DFT results

## triclinic KCsH₂O₂ (space group P1)
r2SCAN-L results
remark: doubtful: the cell and its end members may not have kept one structure
mixing enthalpy with respect to Cmc21 CsHO and Cmc21 KHO: 27.63 meV atom⁻¹